Simulation summary

Crystal; System; Method; Remark; Result
SiGe (F-43m) at 6.25% Mg occupancy of the Ge site (1.5×10²¹ Mg atoms per cm³); ordered alloy, periodically repeated neutral dopants, lattice constants fixed at the undoped r2SCAN values; r²SCAN; not checked against measurements; spin-orbit-induced change in the band-filling energy E_v − E_F of the undoped host at equivalent rigid-band hole doping 0.057 eV
cubic ZnS (F-43m) containing 4.0×10²⁰ cm⁻³ substitutional Cl on S sites (1.56% site fraction); neutral dopants on a regular lattice, r2SCAN cell of the dopant-free crystal; r²SCAN; not checked against measurements; difference in Fermi level depth in the conduction band (with SOC minus without, undoped host, rigid bands, equal electron count) 0.000 eV
CdSe:Al (wurtzite, P6₃mc) with Al replacing 1.39% of the Cd atoms (2.4×10²⁰ cm⁻³); periodically repeated neutral impurities, r2SCAN+rVV10 lattice of the pure host; r²SCAN; not checked against measurements; difference in Fermi level depth in the conduction band (with SOC minus without, undoped host, rigid bands, equal electron count) 0.003 eV
crystalline germanium (Fd-3m) with 6.8×10²⁰ cm⁻³ of cadmium impurities occupying 1.56% of the lattice sites; periodic array of neutral dopants, at the undoped r2SCAN lattice, conduction band edge taken at L; r²SCAN; not checked against measurements; spin-orbit-induced change in the band-filling energy E_v − E_F of the undoped host at equivalent rigid-band hole doping 0.092 eV
InAlP2 (P-4m2) with Zn on 3.12% of the In sites (3.4×10²⁰ cm⁻³); ordered alloy, periodic array of neutral dopants, at the undoped r2SCAN lattice; r²SCAN; not checked against measurements; spin-orbit-induced change in the band-filling energy E_v − E_F of the undoped host at equivalent rigid-band hole doping 0.024 eV